Computed values

- monoclinic Ca$_{3}$Mg$_{3}$Ag$_{2}$Au$_{4}$ (Cm): r2SCAN density of states within about 0.4 eV of the Fermi level 0.427 states/eV per atom, highest zone-centre vibration of the computed cell 265.2 cm⁻¹, energy of mixing from CaMgAu2 and CaMgAg2 in the R-3m structure -11.58 meV/atom
- monoclinic Pb$_{3}$Sn$_{2}$HgTe$_{6}$ (C2/m): vdW-DF-cx density of states within about 0.4 eV of the Fermi level 0.277 states/eV per atom
- triclinic LiMgSc$_{2}$Pt$_{2}$ (P$\bar{1}$): HISS+SOC density of states within about 0.4 eV of the Fermi level 0.467 states/eV per atom, energy of mixing from MgScPt and LiScPt in the Cmcm structure 0.163 meV/atom
- Ti2TaNbCu8 (C2/m), +2% biaxial strain in the (010) plane, other dimensions held: r²SCAN+SOC density of states within about 0.4 eV of the Fermi level 0.436 states/eV per atom
- tetragonal Ta$_{2}$VAlN$_{2}$ (P4/nmm): WC density of states within about 0.4 eV of the Fermi level 0.418 states/eV per atom
- rhombohedral SnGeO$_{3}$ (R3m): HSE06 density of states within about 0.4 eV of the Fermi level 0.155 states/eV per atom
- AuZn (Pmma): r²SCAN+rVV10 density of states within about 0.4 eV of the Fermi level 0.220 states/eV per atom
- trigonal Ti$_{3}$Ta$_{3}$Al$_{2}$C$_{4}$ (P3m1): r2SCAN density of states within about 0.4 eV of the Fermi level 0.296 states/eV per atom
- LaPt2Ag2 (Fmmm): r2SCAN density of states within about 0.4 eV of the Fermi level 0.359 states/eV per atom, highest zone-centre vibration of the computed cell 186.6 cm⁻¹
- tetragonal K$_{2}$In$_{2}$PbSn (P4mm): LDA (remark: doubtful) density of states within about 0.4 eV of the Fermi level 0.279 states/eV per atom
- tetragonal Sc$_{3}$CoIrSn (I4/mmm): PBEsol density of states within about 0.4 eV of the Fermi level 0.544 states/eV per atom, spin polarisation near the Fermi level 7.62 %, shear modulus (Hill average) 45.49 GPa, Young's modulus (Hill average) 119.0 GPa, highest zone-centre vibration of the computed cell 298.2 cm⁻¹, largest spin moment on one atom 0.445 μB
- tetragonal Ca$_{3}$W$_{2}$N$_{6}$ (I4/mmm): r2SCAN density of states within about 0.4 eV of the Fermi level 0.078 states/eV per atom, shear modulus (Hill average) 67.30 GPa, Young's modulus (Hill average) 175.9 GPa, elastic constant C11 270.9 GPa, elastic constant C12 155.9 GPa, elastic constant C13 81.35 GPa
- Ni3Sb (Pm-3m): LDA density of states within about 0.4 eV of the Fermi level 0.784 states/eV per atom
- Pr2Ti2O5S2 (I4/mmm): PBEsol+SOC density of states within about 0.4 eV of the Fermi level 1.169 states/eV per atom, largest spin moment on one atom 1.763 μB, largest orbital moment on one atom, in size 1.660 μB
- rhombohedral Ba$_{3}$Se (R$\bar{3}$m): AM05 density of states within about 0.4 eV of the Fermi level 1.304 states/eV per atom
- tetragonal Hf$_{4}$RhAg (P4/mmm): PBEsol density of states within about 0.4 eV of the Fermi level 0.598 states/eV per atom, highest zone-centre vibration of the computed cell 176.4 cm⁻¹
- monoclinic Pb$_{2}$Sn$_{3}$HgTe$_{6}$ (Cm): r2SCAN density of states within about 0.4 eV of the Fermi level 0.283 states/eV per atom
- monoclinic Hf$_{3}$Ti$_{3}$Mo$_{2}$Ga$_{4}$ (C2/m): PBEsol density of states within about 0.4 eV of the Fermi level 0.515 states/eV per atom, shear modulus (Hill average) 67.80 GPa, Young's modulus (Hill average) 176.0 GPa, highest zone-centre vibration of the computed cell 285.2 cm⁻¹, energy of mixing from Ti3MoGa2 and Hf3MoGa2 in the Cmmm structure 30.43 meV/atom, Poisson's ratio (Hill average) 0.298
- orthorhombic Fe$_{2}$AlV (Cmmm): HSE06 (remark: doubtful: the average over energy may be far from the value at the Fermi level itself, and can even change the other way) density of states within about 0.4 eV of the Fermi level 0.197 states/eV per atom
- hexagonal Ta$_{4}$Nb$_{3}$ (P6/mmm): HSE06 (remark: doubtful: the k-mesh, or the interpolation on it, may be too coarse) density of states within about 0.4 eV of the Fermi level 0.704 states/eV per atom
- Ag4Cu (Fmmm): HSE12s density of states within about 0.4 eV of the Fermi level 0.228 states/eV per atom
- monoclinic Cr$_{4}$Al (C2/m): r2SCAN density of states within about 0.4 eV of the Fermi level 0.609 states/eV per atom
- monoclinic Sn$_{4}$SeS$_{5}$ (Pm): r²SCAN+rVV10 density of states within about 0.4 eV of the Fermi level 0.314 states/eV per atom, highest zone-centre vibration of the computed cell 286.0 cm⁻¹, energy of mixing from Sn2Se3 and Sn2S3 in the R-3m structure -0.804 meV/atom
- Al2InSe2S2 (Cm): r²SCAN+D3(BJ) density of states within about 0.4 eV of the Fermi level 0.205 states/eV per atom
- orthorhombic MgLaCuZn (Imm2): LDA density of states within about 0.4 eV of the Fermi level 0.558 states/eV per atom
- tetragonal BaNi$_{2}$Sn$_{2}$O$_{7}$ (I4/mmm): PBEsol (remark: not the ground state) density of states within about 0.4 eV of the Fermi level 0.168 states/eV per atom, spin polarisation near the Fermi level -11.38 %, largest spin moment on one atom 1.505 μB
- tetragonal ZrV$_{5}$C$_{6}$ (P4/mmm), on the lattice of ZrTi5C6: rMS-RPBEl density of states within about 0.4 eV of the Fermi level 0.624 states/eV per atom
- ordered GeTe0.25S0.25Se1.5 (P3m1, trigonal): MVS density of states within about 0.4 eV of the Fermi level 0.268 states/eV per atom
- orthorhombic ScIn$_{2}$S$_{4}$ (Imma): LDA density of states within about 0.4 eV of the Fermi level 0.411 states/eV per atom
- PbSi2 (P2/m): TASK density of states within about 0.4 eV of the Fermi level 0.091 states/eV per atom
- tetragonal TaNbCo$_{4}$Al$_{6}$ (I4/mmm), on the lattice of TaNbRh4Al6: r2SCAN density of states within about 0.4 eV of the Fermi level 0.477 states/eV per atom, spin polarisation near the Fermi level 5.79 %, largest spin moment on one atom 0.803 μB
- In2Ga2NP2As (Pmm2): PBEsol density of states within about 0.4 eV of the Fermi level 0.046 states/eV per atom, highest zone-centre vibration of the computed cell 496.5 cm⁻¹, energy of mixing from In4NP2As and Ga4NP2As in the Pmm2 structure 43.08 meV/atom